Computed values

According to r²SCAN+rVV10, AgHBr in Fmmm, orthorhombic has a Vzz(Br) of 10.6 ×10²¹ V/m², a bromine electric field gradient (EFG) asymmetry parameter of 0.02, an absolute value of eQV_zz/h at the bromine nucleus of 79.2 MHz and a Br NQR frequency ν_NQR (highest line) of 39.6 MHz. According to r²SCAN+rVV10, indium monobismuthide in P6_3mc, hexagonal has a Vzz(In) of 0.42 ×10²¹ V/m², an indium electric field gradient (EFG) asymmetry parameter of 0.00, an absolute value of eQV_zz/h at the indium nucleus of 7.77 MHz, an In NQR frequency ν_NQR (highest line) of 1.30 MHz, a Vzz(Bi) of 1.93 ×10²¹ V/m² and a bismuth electric field gradient (EFG) asymmetry parameter of 0.00.